Calculations on a Sn monovacancy in rutile SnO$_2$ in No. 136 (charge -3, spin 1/2, about C1 symmetry, nucleus: Sn with 6 O at 2.01 to 2.08 Å, 2.06 Å from the atom with the most spin) with r2SCAN on HSE06 geometries (remark: the isotropic part lacks core polarization) yield an isotropic ¹¹⁹Sn hyperfine coupling a of 259 MHz and an axial ¹¹⁹Sn hyperfine coupling b (A∥ = a + 2b) of 5.45 MHz.
With scalar-relativistic MP2, we obtain for a single gas-phase pair of neutral Tc and Ir atoms (lowest-lying state found, measured from the free-atom dissociation limit) (remark: not checked against measurements; lacks spin-orbit coupling, which matters here) an interaction energy (1.1 Å apart) of 142.8 eV, an interaction energy (1.2 Å apart) of 85.00 eV, an interaction energy (1.3 Å apart) of 49.08 eV, an interaction energy (1.4 Å apart) of 26.87 eV and an interaction energy (2 Å apart) of -4.246 eV.